| Crystal | Space group | System | Theory | Remark | O 1s binding energy shift relative to defect-free bulk in the initial-state approximation (single atom 2.0 Å from the defect centre) [eV] | Initial-state O 1s ΔBE referenced to the defect-free host (1 atom, distance to defect center 2.2 Å, algebraic minimum over 2 nonequivalent sites at that distance) [eV] | O 1s BE(defective) − BE(pristine), initial state only, single atom, higher-valued of 2 kinds of site at 2.2 Å from the defect centre [eV] | O 1s binding energy shift relative to defect-free bulk in the initial-state approximation (single atom 2.5 Å from the defect centre) [eV] | Initial-state O 1s ΔBE referenced to the defect-free host (1 atom, distance to defect center 2.7 Å, algebraic minimum over 2 nonequivalent sites at that distance) [eV] | O 1s BE(defective) − BE(pristine), initial state only, single atom, higher-valued of 2 kinds of site at 2.7 Å from the defect centre [eV] |
|---|---|---|---|---|---|---|---|---|---|---|
| monoclinic HfO2 | No. 14 | silicon–sulfur defect pair (Si_{Hf}–S_{O}), charge 0, on the O site with 4 Hf at 2.14 to 2.25 Å | DFT-r2SCAN | such values missed their lab check | 0.29 | 0.15 | 0.49 | -0.50 | -0.81 | 0.50 |